Crystal & Symmetry & Theory & Magnetic moment per atom [μ_B/atom] \\
\hline
Li4Ba7Co4O17 & P-43m & r²SCAN+U & 0.00 \\